Simulation summary

Task: estimate the one-shot HSE06 on r2SCAN+rVV10 orbitals and geometries result for an unsupported 7-cation-layer Hf0.5Zr0.5O2 (011) slab cleaved from the centrosymmetric orthorhombic Pbcn phase (indexed with a = 4.9 Å, b = 5.7 Å, c = 5.2 Å, alternating Hf/Zr layers, no adsorbates) (remark: not checked against measurements; the k-mesh can miss a band edge).
Answer: E_vac − E_VBM at the surface with the higher E_vac 8.17 eV, ionisation potential referenced to the lower of the two faces' vacuum levels 7.93 eV, electron affinity referenced to the higher of the slab's two vacuum levels 2.45 eV, electron affinity Eea of the termination with the lower vacuum energy 2.20 eV and computed energy band gap (counting any surface states) 5.73 eV

Task: estimate the HSE06 on r2SCAN+rVV10 geometries result for a Pca2_1 ZrO2 (011) slab in vacuum (6 cation layers) (polar axis [001], positive face: F⁻ added, negative face: O → F, 1 each per 38 Å²) (remark: not checked against measurements; the k-mesh can miss a band edge).
Answer: ionization potential E_vac − E_VBM at the positively polarized surface 8.94 eV, ionization potential of the negatively polarized surface 6.93 eV, χ (P⁺ surface) 3.92 eV, electron affinity χ of the negatively poled surface 1.91 eV and computed energy band gap (counting any surface states) 5.01 eV

Task: estimate the HSE06 on r2SCAN+rVV10 geometries result for a substrate-free HfO2 film 3 cation layers thick, cut parallel to the (011) plane of the monoclinic P21/c crystal (clean surface) (remark: this method missed its lab check; the k-mesh can miss a band edge).
Answer: IE from the bulk valence band edge (higher-E_vac face) 7.93 eV and ionization energy from the bulk VBM at the surface with the lower vacuum level 7.23 eV